Task: estimate the r2SCAN+rVV10 result for ethylene glycol (C$_{2}$H$_{6}$O$_{2}$).
Answer: mean phonon frequency ⟨ω⟩ for C atoms 818 cm-1, mean phonon frequency ⟨ω⟩ for H atoms 1717 cm-1 and mean phonon frequency ⟨ω⟩ for O atoms 457 cm-1